KNaAl2Ge2 in P4mm, no. 99 (P = 8 GPa) was studied in DFT-LDA, where its calculated E_gap equals 0.00 eV.
Within r2SCAN0, SrPdBr6 in R-3m is found to have a calculated E_gap of 1.95 eV.
Sr5Bi2OSe in P4/mmm, no. 123 was studied in r2SCAN+rVV10, where its calculated E_gap equals 1.19 eV.
Within HSE06 hybrid DFT, K4Au2PBi in Amm2, no. 38 (uniaxial ε_[100] = +2%, ε⊥ = 0) is found to have a calculated E_gap of 1.53 eV.
A 2D slab of Nb2S3Te was studied in r2SCAN meta-GGA, where its calculated E_gap equals 0.00 eV.
ScZr2Cu3Al3 in Amm2 was studied in HSE06 hybrid DFT, where its calculated E_gap equals 0.00 eV.
Ag2In2Te3S in C2, no. 5 was studied in GW (G0W0 from r2SCAN), where its calculated E_gap equals 0.95 eV.
rock-salt ScSb was studied in r2SCAN+D3(BJ)-ATM+SOC, where its calculated E_gap equals 0.00 eV.
Within HSE06 hybrid DFT, Pd3Pt2Fe3 in R-3m, no. 166 (remark: not the ground state) is found to have a calculated E_gap of 0.00 eV.
Within DFT-LDA, GeSi5 in C222, no. 21 ((001) in-plane biaxial strain of +1.5%) is found to have a calculated E_gap of 0.25 eV.
Within HSE06 hybrid DFT, Mg6GeO8 in Fm-3m, no. 225 ((001) in-plane biaxial strain of -0.8%) is found to have a calculated E_gap of 6.30 eV.
Within evGW0@PBEsol, a 2D slab of Ge2SeTe (ε_biax = -1.5% in plane) is found to have a calculated E_gap of 0.62 eV.